[PBEsol] CoAl (space group Pm-3m), free-standing 0.8 nm thick (110) film, 4 atomic layers, with 8.9 Cl atoms/nm² adsorbed in an ordered layer on the top face: optimized spacing between layers 1 and 2, counted from the top surface = 1.989 Å, optimized spacing between layers 2 and 3, counted from the top surface = 1.991 Å, optimized spacing between layers 3 and 4, counted from the top surface = 2.010 Å
[r2SCAN] InGaZnO4 (amorphous), In atom (bonded to 5 O at 2.05 to 2.30 Å), pristine, quenched model 4 (remark: such values missed their lab check, which had only other elements; a learned potential made the glass; the sign means little, as η is near 1): nuclear quadrupole interaction constant C_Q(¹¹⁵In) = 241 MHz, electric field gradient asymmetry parameter = 0.90
[transition-state theory on ωB97M-V//r2SCAN+rVV10] H-covered Si(001)-(2×1) having one C atom as the nearest non-bonded neighbour of the reaction site among equivalent top-layer sites, reaction H* + H* → H2(g) (recombinative desorption) at neighbouring atoms of two dimers in one row (Si-H and Si-H), 2.36 nm² surface cell (remark: r2SCAN+rVV10 missed its lab check on barriers): log10 of the rate constant in s⁻¹ at 400 °C = -7.3, log10 of the rate constant in s⁻¹ at 600 °C = -2.4, log10 of the rate constant in s⁻¹ at 800 °C = 0.6, log10 of the rate constant in s⁻¹ at 1000 °C = 2.7
[r2SCAN+rVV10] a-SiBCN containing 8 at.% H (Si28B24N54C8H10 cell), one H2O molecule, in the limiting constriction of one cell, whose centre lies 1.7 Å from the nearest atom of the undistorted network, shortest contact 1.63 Å for O···B (remark: the glass is a bond-switching model; for the intact gas, which may also react with the glass; the gas only turns or shifts at the saddle): hop distance over the barrier = 0.5 Å, Δr_max of the glass atoms (initial to final state of the jump) = 1.4 Å, saddle-point energy of that single hop relative to its higher-energy endpoint (lower-precision settings) = 0.21 eV, Em of that single hop from its lower-energy site (coarser settings) = 0.26 eV
[HSE06+rVV10 on r2SCAN+rVV10 geometries] one Co atom on defect-free freestanding single-layer 1T-TiS2 (remark: the same calculation in r2SCAN+rVV10 missed its lab check): depth of the deepest binding site below the free-atom energy (positive if bound) = 3.21 eV, ΔETS for atom permeation, referenced to the gas-phase atom = -1.05 eV
[rev-vdW-DF2] AlCl2I adsorbed on Al-terminated θ-CuAl2(001) (remark: this method missed its lab check on binding energies): harmonic Gibbs free energy of adsorption at 10 Pa and 200 °C = -0.68 eV, harmonic Gibbs free energy of adsorption at 10 Pa and 300 °C = -0.42 eV, harmonic Gibbs free energy of adsorption at 10 Pa and 400 °C = -0.16 eV
[LDA] lanthanum–aluminum co-doped tetragonal ZrO2 (P42/nmc), on 3.12% and 3.12% of cation sites respectively, with 1.56% of O sites vacant as compensation, 0 GPa, Zr30LaAlO63 quasirandom supercell, single configuration (remark: the same calculation in r2SCAN+rVV10 missed its lab check): average clamped static dielectric constant = 34.7, smallest eigenvalue of the static εr tensor at zero strain change = 29.5, median principal value of the static relative permittivity tensor, constant strain = 31.9, greatest principal value of the static relative permittivity tensor at zero strain change = 42.6
[harmonic transition-state theory on r2SCAN+rVV10//rev-vdW-DF2] the reaction chd* → cyclo[CH2CHCHCHCHCH]* + H* on Mo(110), chd: 1,3-cyclohexadiene (remark: the same calculation in rev-vdW-DF2 missed its lab check on barriers): log10(kf/s⁻¹) at 200 °C = 11.3, log10(kf/s⁻¹) at 300 °C = 11.7, log10(kf/s⁻¹) at 400 °C = 11.9, log10 of the site-normalized backward rate constant in s⁻¹ at unit coverages, 300 °C = 5.1, log₁₀ of the surface reaction probability per collision from the gas phase at 300 °C = 0.0